Calculations on the (100) face of C1 Hf1 Ti2 (Cmmm) (9.2 Å thick) with mBEEF (remark: doubtful: it includes the strain energy of another functional's geometry) yield a surface energy of 1.84 J/m².